Computed values

Q: What does r2SCAN+rVV10 give for NiS6F2 in C2/m?
A: The gap slope with pressure is -162 meV/GPa, the calculated gap slope with log volume is 3.14 eV, the calculated least direct gap slope with log volume is 2.91 eV and the hydrostatic bulk modulus is 19.4 GPa.